First-principles data

r²SCAN gives YSc₂AgO [P4/mmm, no. 123] a colour CIELAB (L*) of 76, a colour CIELAB (a*) of -4, a colour CIELAB (b*) of 2 and a colour CIELAB (C*) of 5.
r²SCAN gives ScRhAs [P6̄2m, no. 189] a mean interband ε2 from 800 to 2500 nm of 17.